First-principles data

aqueous Si-N bond scission in Si(OSiH3)2(NH2)-NHSiH3, a silicon oxynitride cluster, by HF in the presence of H3PO4, associative mechanism, 3 additional explicit waters, preformed etchant complex at 1 mol/L
functional: r2SCAN-D4/SMD//B3LYP-D4
remark: this method missed its lab check
Gibbs energy of the seventh transition state relative to the separated reactants (Si-N breaks, 25 °C): -27.5 kJ/mol
Gibbs energy of the product complex relative to the separated reactants (25 °C): -83.0 kJ/mol